Computed values

| compound | space group | theory | calculated smallest direct gap [eV] |
|---|---|---|---|
| Ca2AsPS6 | R3, no. 146 | DD-PBE0 | 3.610 |